Simulation summary

crystal  symmetry  system  functional  remark  result
AuAsO4  I-4  -  MACE-MPA-0 (machine-learned potential)  without LO-TO splitting  highest optical phonon frequency at Γ 744 cm^-1
Ta2MoSe4Te2  P3m1  neutral Se vacancy (site 1 of 4), 36-atom cell, from the pure elements  rVV10  doubtful: the cells may differ in a second way, such as a distortion that only some of them made, so their differences needn't come from the stated change  formation enthalpy 2.27 eV